Simulation summary

r2SCAN+rVV10 gives a Se atom occupying a Te lattice site (site 1 of 4) in Pt5PdTe12 (C2/m, no. 12) (1 out of 24) a density of states within about 0.4 eV of the Fermi level of 0.354 states/eV per atom.

HSE06 gives CaPt2O4 (P42/mmc, no. 131) a density of states within about 0.4 eV of the Fermi level of 0.434 states/eV per atom.